1. bare, unpassivated (110) NiAl, O atom (bonded to W, and to Al of the surface) of intact adsorbed WOCl4, adsorbate coverage of 1.08 per nm²: r2SCAN+rVV10 (remark: partly dissociated, with a bond stretched by over 18%) interatomic distance between bonded O and W atoms 1.76 Å, d(O–Al_surf) 1.92 Å, Δz above the uppermost heavy atom of the adsorbate-free surface 2.0 Å